Crystal, System, Method, Remark, Result
tungsten at the Σ13 (431)[-111] symmetric tilt boundary of body-centered cubic Mo, "substitutional at the most compressed Mo site, one solute per 1.01 nm²", r2SCAN, this method missed its lab check, segregation energy relative to a substitutional site in bulk Mo (negative = favorable segregation) 0.11 eV
titanium at the coincidence-lattice interface of molybdenum (110) with the tantalum-terminated (0001) face of WC-type TaN, "1.05 nm² of interface per solute atom, surface cell ratio 15:14, relative rotation 0.4°, residual TaN strain 1.4% / -0.7%", PBEsol, "not checked against measurements; an idealized interface, with no sites tried inside the TaN", solute segregation energy to the lowest-energy site from a substitutional site in bulk Mo (negative if bound) 0.12 eV
S at the coincidence interface of Mo(110) with Ti-terminated TiN(111), "one solute atom per 0.98 nm², matched at 14:13 surface cells, rotated by 0.8°, TiN strained by 0.2% and -2.7%", RPBE, "not checked against measurements; an idealized interface, with no sites tried inside the TiN", solute segregation energy to the lowest-energy site from a substitutional site in bulk Mo (negative if bound) -1.26 eV
F impurity at the coincidence interface of (110)-oriented Mo and (0001)-oriented Ti, "lowest-energy interstitial site, 1 solute atom per 1.05 nm², 15:14 surface-cell match, 0.4° rotation, Ti strains of 1.4% and -0.6%", r2SCAN, "not checked against measurements; an idealized interface, with no sites tried inside the Ti; the partner has distorted; a lower, rearranged form isn't counted", segregation energy relative to a substitutional site in bulk Mo (negative = favorable segregation) -4.94 eV
Cl at the Mo(110)/β-Si3N4(0001) coincidence interface, "solute at the most open of the Mo sites, 1.05 nm² of interface per solute, matching 15:2 surface unit cells, rotated 19.5°, Si3N4 at 3.6% and 1.5% strain", r2SCAN, "not checked against measurements; an idealized interface, with no sites tried inside the Si3N4", segregation energy relative to a substitutional site in bulk Mo (negative = favorable segregation) -3.52 eV
Ta at the coincidence interface of Mo(110) with N-terminated wurtzite AlN(000-1), "substituting on the most open Mo site, one solute atom per 0.84 nm², matched at 6:5 surface cells, rotated by 19.5°, AlN strained by 1.4% and -0.6%", r2SCAN, "not checked against measurements; an idealized interface, with no sites tried inside the AlN", segregation energy relative to a substitutional site in bulk Mo (negative = favorable segregation) 0.09 eV